Calculated properties

a-InGaZnO4 functionalized with OH at 6.9 groups/nm², surface Ga atom (bonded to 4 O, and to N of the adsorbate; 0.8 Å below the adsorbate-free surface's top heavy atom) beside intact adsorbed Hf(NMe2)4, coverage 0.86 × 10¹⁴ cm⁻²; HSE06 ΔSCF on r2SCAN+rVV10 geometries (remark: its lab check passed, but had no case like this; one small patch, and a learned potential made the glass; the surface is metastable, as it has a lower form); core-level Ga 2p3/2 binding-energy shift (relative to the substrate's own line) 0.05 eV